Q: What does WC give for the (100) face of LaAgCu (C2/m) (8.1 Å film)?
A: The vacuum work function is 1.99 eV.

Q: What does optB88-vdW give for the (100) face of PdAu (Pmma) (4.7 Å film)?
A: The vacuum work function is 5.70 eV.

Q: What does r2SCAN+SOC give for the (10-10) surface of Cu3Sn2Bi (P63/mmc) (7.3 Å film)?
A: The vacuum work function is 4.39 eV.

Q: What does r2SCAN give for the (100) surface of HfIrGe (Pnma) (12.9 Å film)?
A: The vacuum work function is 3.22 eV.

Q: What does PBEsol give for the (100) surface of MnAlSi (P4/nmm) (9.5 Å film)?
A: The vacuum work function is 4.63 eV.

Q: What does r2SCAN give for a sheet of Nb2MoSe6 (C2/m) (2 layers)?
A: The vacuum work function is 5.39 eV.

Task: estimate the vdW-DF-cx result for a (10-11) film of BaFe2H6 (about 9 Å thick (on the ordered crystal's own axes), with Cl for the outermost H) (remark: doubtful: the cells may differ in a second way, such as a distortion that only some of them made, so their differences needn't come from the stated change).
Answer: vacuum work function 4.68 eV

Task: estimate the HSE06 result for the (100) face of BaCu<sub>8</sub>P<sub>4</sub> (P-1) (5.0 Å film).
Answer: vacuum work function 4.88 eV

Q: What does r2SCAN+rVV10 give for the (001) face of Ta<sub>2</sub>MoO<sub>6</sub> (P4<sub>2</sub>/mnm) (12.8 Å film)?
A: The vacuum work function is 3.79 eV.

Q: What does PBEsol give for the (100) surface of TaNb2CrN2 (P4/nmm) (6.1 Å film)?
A: The vacuum work function is 3.84 eV.

Q: What does r2SCAN give for the (010) face of SrLaO<sub>4</sub> (Cm) (4.1 Å film)?
A: The vacuum work function is 4.55 eV.

Task: estimate the r2SCAN+D3(BJ) result for the (001) face of GaAl<sub>2</sub>PAs<sub>2</sub> (Immm) (22.7 Å film).
Answer: vacuum work function 4.75 eV